Task: estimate the HSE06 result for the (010) surface of In2Ga3AsSb4 in Imm2 (8.8 Å film).
Answer: computed smallest direct gap 0.872 eV

Q: What does HSE06 give for CdHgSSe (100) in #31 (6.3 Å thick film)?
A: The computed smallest direct gap is 2.322 eV.

Q: What does HSE06 give for GeO4Ti in #119?
A: The computed smallest direct gap is 4.192 eV.

Task: estimate the HSE06 result for InN6Sc2Y3 (100) in #12 (10.0 Å thick film).
Answer: computed smallest direct gap 1.694 eV

Task: estimate the HSE06 result for MgN2Zr (110) in #141 (14.1 Å thick film).
Answer: computed smallest direct gap 1.865 eV

Task: estimate the r2SCAN+D3(BJ) result for a two-dimensional structure of As2SeTe2 in #166 (2L).
Answer: computed smallest direct gap 0.910 eV

Q: What does LDA give for Cs2H6Si in #225?
A: The computed smallest direct gap is 2.396 eV.

Task: estimate the rev-vdW-DF2 result for a sheet of ZrSnS4 in Pmn21 (2 layers).
Answer: computed smallest direct gap 0.716 eV